zinc-blende ZnSe (F-43m), +2% uniaxial strain along [001], other dimensions held | LDA | theoretical band gap 1.0 eV [experiment: unstrained ZnSe (zincblende, F-43m): band gap = 2.67 eV]